When rhombohedral AuS2Ti in R-3m is calculated with r²SCAN, the main component V_zz of the EFG tensor at Au is -37.0 ×10²¹ V/m², the (V_xx − V_yy)/V_zz at the Au site is 0.00, the abs(C_Q) for Au is 489 MHz and the frequency of the uppermost Au NQR line is 245 MHz.